Task: estimate the HSE result for Au on a lattice site neighboring a Mn interstitial in diamond cubic Si (charge -1, spin 5/2, about C3v symmetry, nucleus: Si with 4 Si at 2.36 Å, 4.51 Å from the atom with the most spin, mean of 3 alike) (remark: sensitive to the k-mesh; the isotropic part lacks core polarization).
Answer: ²⁹Si HFC Axx (principal value of smallest magnitude) -1.49 MHz, ²⁹Si principal hyperfine coupling constant (intermediate in magnitude) -1.59 MHz and ²⁹Si A-tensor eigenvalue of greatest magnitude -2.18 MHz

Q: What does HSE give for a Ga dopant on a Si site neighboring a Si-site vacancy in zinc-blende Si0.5Ge0.5 (an ordered alloy, charge 0, spin 1/2, about C1 symmetry, nucleus: Si with 4 Ge at 2.38 to 2.40 Å, 2.4 Å from the atom with the most spin) (remark: the isotropic part lacks core polarization)?
A: The ²⁹Si HFC Axx (principal value of smallest magnitude) is -1.82 MHz, the ²⁹Si principal hyperfine coupling constant (intermediate in magnitude) is -4.22 MHz and the ²⁹Si A-tensor eigenvalue of greatest magnitude is -16.2 MHz.

Task: estimate the HSE result for an Os dopant on a Si site in 4H-SiC (4H polytype, charge +1, spin 1/2, on the quasi-cubic site of Si, about Cs symmetry, nucleus: Si with 4 C at 1.87 to 1.91 Å, 3.09 Å from the atom with the most spin, mean of 2 alike) (remark: the isotropic part lacks core polarization).
Answer: ²⁹Si HFC Axx (principal value of smallest magnitude) -30.2 MHz, ²⁹Si principal hyperfine coupling constant (intermediate in magnitude) -30.7 MHz and ²⁹Si A-tensor eigenvalue of greatest magnitude -42.3 MHz

Task: estimate the HSE result for an Y dopant on a Zr site neighboring an Y dopant on a Zr site in ZrSiO4 in I41/amd (charge -1, spin 1/2, about Cs symmetry, nucleus: Si with 4 O at 1.58 to 1.68 Å, 1.68 Å from the atom with the most spin) (remark: the isotropic part lacks core polarization).
Answer: ²⁹Si HFC Axx (principal value of smallest magnitude) 27.0 MHz, ²⁹Si principal hyperfine coupling constant (intermediate in magnitude) 29.2 MHz and ²⁹Si A-tensor eigenvalue of greatest magnitude 31.4 MHz

Q: What does HSE give for a F dopant on an O site neighboring an Y dopant on a Hf site in zircon-type HfSiO4 (charge +1, spin 1/2, about Cs symmetry, nucleus: Si with 4 O at 1.60 to 1.69 Å, 1.69 Å from the atom with the most spin) (remark: the isotropic part lacks core polarization)?
A: The ²⁹Si HFC Axx (principal value of smallest magnitude) is 25.8 MHz, the ²⁹Si principal hyperfine coupling constant (intermediate in magnitude) is 27.7 MHz and the ²⁹Si A-tensor eigenvalue of greatest magnitude is 29.8 MHz.

Task: estimate the HSE result for a Hf dopant on a Si site neighboring antisite Si on the N sublattice in beta-Si3N4 in P63/m (charge -2, spin 1/2, on the N site with 3 Si at a mean 1.74 Å, about C1 symmetry, nucleus: Si with 4 N at 1.70 to 1.75 Å, 5.11 Å from the atom with the most spin) (remark: the isotropic part lacks core polarization).
Answer: ²⁹Si HFC Axx (principal value of smallest magnitude) -4.94 MHz, ²⁹Si principal hyperfine coupling constant (intermediate in magnitude) -5.30 MHz and ²⁹Si A-tensor eigenvalue of greatest magnitude -8.18 MHz

Q: What does HSE give for a Be dopant on a B site neighboring a Si dopant on a B site in h-BN (at the measured lattice, charge +1, spin 1/2, about C1 symmetry, nucleus: Si with 4 N at 1.63 to 1.99 Å, part of the defect, 4.06 Å from the atom with the most spin) (remark: the isotropic part lacks core polarization)?
A: The ²⁹Si HFC Axx (principal value of smallest magnitude) is 1.41 MHz, the ²⁹Si principal hyperfine coupling constant (intermediate in magnitude) is 1.90 MHz and the ²⁹Si A-tensor eigenvalue of greatest magnitude is 2.13 MHz.

Q: What does HSE give for a Si dopant on a Hf site neighboring a Si dopant on a Hf site in o-HfO2 in Pca21 (charge -1, spin 1/2, about C1 symmetry, nucleus: Si with 3 O at 1.65 to 1.69 Å, part of the defect and with the most spin) (remark: this charge is never the stable one; the electron may be partly the host's own; the isotropic part lacks core polarization)?
A: The ²⁹Si HFC Axx (principal value of smallest magnitude) is -1452 MHz, the ²⁹Si principal hyperfine coupling constant (intermediate in magnitude) is -1453 MHz and the ²⁹Si A-tensor eigenvalue of greatest magnitude is -1634 MHz.